crystal	symmetry	system	method	result
Pb2HfZrO6 (lead hafnium zirconium oxide)	Imm2, no. 44	-	DFT (PBEsol)	frequency of the lowest Γ-point optical mode (negative values denote imaginary frequencies) -34.15 1/cm; ⟨ε∞⟩ 5.894; n∞ (orientational average) 2.428
TaMo2N (tantalum molybdenum nitride)	C2/m, no. 12	-	DFT (PBEsol)	frequency of the lowest Γ-point optical mode (negative values denote imaginary frequencies) 122.5 1/cm
Ti3S5Se	R3	on the lattice of Hf3S5Se	rVV10	frequency of the lowest Γ-point optical mode (negative values denote imaginary frequencies) -80.15 1/cm
Sc3Co2Ga	P4/mmm	-3.6% uniaxial strain along [001]	DFT (PBEsol)	frequency of the lowest Γ-point optical mode (negative values denote imaginary frequencies) 95.12 1/cm